Simulation summary

formula & space group & case & method & result \\
\hline
InGaS2 & P63mc, No. 186 & neutral Ga-on-In antisite (Ga_In), 32 atoms/cell & r²SCAN+D3(BJ) & average outward breathing displacement of the defect's nearest neighbours -0.149 Å; greatest distance moved by any host atom 0.173 Å \\
AgAuCuSn & P3m1 & - & rev-vdW-DF2 & calculated energy gap 0.0 eV \\
BZO(10-10) & R-3c, No. 167 & film 6.8 angstroms in thickness & HSEsol & ionization potential 6.5 eV \\
IrSnSe & P21/c & P substituting for Sn, 1 in 12 & DFT-HSE06 & calculated maximum gap around the Fermi energy 0.409 eV; calculated energy of the lowest unoccupied state relative to the highest occupied state 0.000 eV \\